Within PET-OMATPES (a learned potential that was trained on r2SCAN), at its own relaxed structure and not DFT's, Mn5Si3-type Si3Zr5 [P63/mcm, no. 193] is found to have an E_f of -0.86 eV atom⁻¹. In the lab, Si3Zr5 (P63/mcm) shows a formation enthalpy of -614.2 kJ/mol, or -0.7957 eV/atom (hexagonal). EuPO4 [P21/c] was studied in r²SCAN, where its Eu spin magnetic moment m_s equals 6.00 μ_B. Within vdW-DF3-opt2, CdI2-type VCl2 [P-3m1] is found to have an E_f of -1.37 eV atom⁻¹. Experimentally, it has a formation enthalpy of -452 kJ/mol (298 K). Within r²SCAN, γ-titanium aluminide [P4/mmm, no. 123] is found to have a Ti spin magnetic moment m_s of 0.40 μ_B.